Simulation summary

formula, space group, system, functional, remark, result, measured
SrZrCo4Ge4, C2/m, (010) plane strained biaxially by +1.5%, DFT (PBEsol), -, cell volume per atom 15.6 Å³/atom, -
K2HgSiSe4, I-4, -, PET-MAD-S 1.6 (machine-learned potential), without LO-TO splitting, maximum zone-center phonon frequency (no LO-TO splitting) 406 cm-1, -
Zn2SeTe, P-4m2, -, GW (G₀W₀@PBE), -, calculated minimum direct band gap 1.805 eV, "ZnSe0.5Te0.5 (alloy, F-43m): band gap 2.12 eV"
TiMo, Pm-3m, -, SevenNet-0 (machine-learned potential), -, cell volume per atom 15.8 Å³/atom, -
MnBi2S4, R-3m, -, rev-vdW-DF2, -, total magnetic moment per atom 0.71 μB per atom, -
ZrGe3O8, C222, -, DFT (PBEsol), -, crystal density 5.276 g/cm³; mean nearest-neighbour distance 1.915 angstrom; lattice parameter a 5.355 angstrom; b 9.565 angstrom; c 5.372 angstrom; Ge-site bond length averaged over the 6 nearest neighbours 1.919 angstrom, -
HfZr2S3Se3, P3m1, -, LDA (VWN), -, me* 0.54 m0, -
Cu3Sn, P-6m2, -, r2SCAN meta-GGA, -, density of states within about 0.2 eV of the Fermi energy 0.390 states/eV per atom; average electron speed at the Fermi level 7.882 10⁵ m/s, -
In2TeSe, P4/mmm, under 3 GPa, DFT (PBEsol), "doubtful: the k-mesh, or the interpolation on it, may be too coarse", density of states within about 0.2 eV of the Fermi energy 0.492 states/eV per atom; average electron speed at the Fermi level 7.168 10⁵ m/s, -
zinc-blende CdTe, F-43m, uniaxial strain ε = -2.4% along [110], GLLB-SC, -, me* 0.08 m0, unstrained CdTe (F-43m): electron mass 0.11 m_e (298 K)
rutile TiO2, P42/mnm, -, DFT (PBE), -, calculated Eg 1.78 eV, "band gap 3.0 eV (rutile, direct)"
Zr6CN5, C2/m, (010) plane strained biaxially by +1.5%, DFT (PBE), -, density of states within about 0.4 eV of the Fermi energy 0.307 states/eV per atom; energy difference ΔE with respect to the unstrained lattice 9.384 meV per atom; mean in-plane stress σ∥ (positive = tensile) 7.958 GPa, -